DFT results

At the PBEsol level, a periodic (110) heterostructure of alternating BaTiO3 and BaZrO3 perovskite layers (3 and 1 cation planes in turn, stress-free, space group Pmm2, pseudocubic axes a ≤ b) (remark: not checked against measurements) shows a site-averaged Ti polar displacement δa of 0.000 Å, a mean polar off-centring of titanium along the b axis of 0.000 Å and a c component of the average Ti polar displacement of 0.195 Å.